PBEsol ΔSCF on r2SCAN+rVV10 geometries gives a surface O atom (bonded to 2 Hf; accepting an H bond from N; 1.3 Å below the adsorbate-free surface's top heavy atom) beside reacted Al(NMe2)3 (turned into C6H19AlN3 (with H from the slab, on Hf and O)) on amorphous HfO2 with 6.7 OH per nm² (coverage 0.84 per nm²) (remark: its lab check passed, but had no case like this; one small patch, and a learned potential made the glass; other products may be lower) an O 1s core ionization energy (relative to the vacuum level of the surface with no adsorbate, calibrated using one experimental peak) of 534.45 eV and a ΔBE(O 1s) vs. the substrate peak of -0.06 eV. r2SCAN ΔSCF on r2SCAN+rVV10 geometries gives an O atom (in C2H3O2; bonded to C; accepting 2 H bonds from O) of reacted acetic acid (split into C2H3O2 (on Zn) and H (on O)) on hydroxylated wurtzite ZnO(10-10), with 3.0 terminal OH, 3.0 bridging OH and 3.0 H2O per nm² (coverage 0.75 per nm²) (remark: other products may be lower) an O 1s core ionization energy (relative to the vacuum level of the surface with no adsorbate, calibrated using one experimental peak) of 536.44 eV, a ΔBE(O 1s) vs. the substrate peak of 1.49 eV, an initial-state contribution to the substrate-referenced oxygen 1s binding-energy shift of 0.16 eV and a final-state component of the O 1s CLS (referenced to the substrate line) of 1.33 eV. HSE06 ΔSCF on r2SCAN+rVV10 geometries gives an O atom (bonded to C and Hf; one of 4 alike) of intact adsorbed Hf(OEt)4 on a-SiO2 with CH3 bonded to surface Si at 4.1 groups/nm² (surface coverage 0.34 nm⁻²) (remark: its lab check passed, but had no case like this; one small patch, and a learned potential made the glass) an O 1s core ionization energy (relative to the vacuum level of the surface with no adsorbate, calibrated using one experimental peak) of 535.69 eV and a ΔBE(O 1s) vs. the substrate peak of -1.59 eV. PBEsol ΔSCF on r2SCAN+rVV10 geometries gives a surface O atom (bonded to H and 2 Al, and to Al of the adsorbate; donating 2 H bonds to O; 0.1 Å above the adsorbate-free surface's top heavy atom) beside the adsorbed product of the step O-AlMe(OiPr)* + O3 → O-AlMe(OCMe2-OOOH)* (earlier: AlMe2(OiPr) monomer binds at O-H and loses Me as CH4) on α-Al2O3 (0001) (hydroxylated, bridging OH: 15.3 nm⁻²) (surface coverage 0.73 nm⁻²) (remark: its lab check passed, but had no case like this; the product may have lower forms) an O 1s core ionization energy (relative to the vacuum level of the surface with no adsorbate, calibrated using one experimental peak) of 536.21 eV and a ΔBE(O 1s) vs. the substrate peak of 1.87 eV.